{"compound": "vacancy-compensated Gd-doped Pca2₁ Hf0.5Zr0.5O2, Gd on 12.5% of cation sites and vacancies on 3.12% of O sites", "system": "zero pressure, one Hf14Zr14Gd4O62 SQS", "method": "HSE06", "remark": "not checked against measurements", "mean optical permittivity": 4.43}
{"compound": "tetragonal (P42/nmc) ZrO2 doped with La on 6.25% of the cation sites, with compensating vacancies on 1.56% and uncompensated vacancies on 1.56% of the O sites", "system": "zero pressure, one Zr30La2O62 SQS", "method": "HSE06", "remark": "not checked against measurements; the tetragonal cell is distorted, and is tetragonal only on average", "mean optical permittivity": 4.82}